the gas-phase dissociation PbS⁻ → Pb + S⁻ by ωB97M-V//ωB97X-D3(BJ) (remark: not checked against measurements; an atom's spin-orbit lowering may be too small) → dissociation energy at 0 K 2.73 eV
breakup of the free negative ion SbHCl$_{2}$⁻ into SbHCl⁻ and Cl fragments by ωB97M-V//ωB97X-D3(BJ) (remark: not checked against measurements) → dissociation energy at 0 K 3.46 eV
gas-phase dissociation WMe6⁻ → WMe5⁻ + CH3 by ωB97M-V//ωB97X-D3(BJ) (remark: not checked against measurements) → dissociation energy at 0 K 2.15 eV
gas-phase dissociation Te(tBu)F⁺ → TeF⁺ + tBu by ωB97M-V//ωB97X-D3(BJ) (remark: not checked against measurements) → dissociation energy at 0 K 3.19 eV
the gas-phase dissociation (SiH3)2O⁺ → SiH2(OSiH3) + H⁺ by ωB97M-V//ωB97X-D3(BJ) (remark: not checked against measurements) → dissociation energy at 0 K 6.80 eV
gas-phase unimolecular decomposition of the Si(SiH$_{3}$)Cl$_{3}$ cation to Si(SiH$_{3}$)Cl$_{2}$ + Cl⁺ by ωB97M-V//ωB97X-D3(BJ) (remark: not checked against measurements) → dissociation energy at 0 K 7.90 eV
the gas-phase dissociation ZrHF⁺ → ZrF + H⁺ by ωB97M-V//ωB97X-D3(BJ) (remark: not checked against measurements; a ground state's spin is unsure) → dissociation energy at 0 K 9.46 eV
the gas-phase dissociation BH(OtBu)⁺ → B(OtBu)⁺ (as loosely held pieces) + H by ωB97M-V//ωB97X-D3(BJ) (remark: not checked against measurements) → dissociation energy at 0 K 4.80 eV
dissociation of Sc(OH)⁺ into Sc and OH⁺ in the gas phase by ωB97M-V//ωB97X-D3(BJ) (remark: not checked against measurements; unsure, as CCSD(T) disagrees) → dissociation energy at 0 K 11.64 eV
gas-phase unimolecular decomposition of the SbClBr cation to SbCl + Br⁺ by ωB97M-V//ωB97X-D3(BJ) (remark: not checked against measurements) → dissociation energy at 0 K 6.09 eV
the gas-phase dissociation AsFCl⁺ → AsF⁺ + Cl by ωB97M-V//ωB97X-D3(BJ) (remark: not checked against measurements) → dissociation energy at 0 K 3.78 eV
gas-phase dissociation HfBr(NMe2)⁻ → HfBr + NMe2⁻ by ωB97M-V//ωB97X-D3(BJ) (remark: not checked against measurements) → dissociation energy at 0 K 4.24 eV
gas-phase dissociation GeHMe2Cl⁺ → GeHMe2⁺ + Cl by ωB97M-V//ωB97X-D3(BJ) (remark: not checked against measurements) → dissociation energy at 0 K 1.24 eV
gas-phase dissociation MoO(Me-amd)⁺ → Mo(Me-amd) + O⁺, Me-amd: N,N'-dimethylacetamidinato by ωB97M-V//ωB97X-D3(BJ) (remark: not checked against measurements) → dissociation energy at 0 K 14.63 eV
the gas-phase dissociation YCl3(OH2)⁻ → YCl2(OH2) + Cl⁻ by ωB97M-V//ωB97X-D3(BJ) (remark: not checked against measurements) → dissociation energy at 0 K 2.79 eV
F⁺ formation from InF⁺ by In loss in the gas phase by ωB97M-V//ωB97X-D3(BJ) (remark: not checked against measurements) → dissociation energy at 0 K 12.78 eV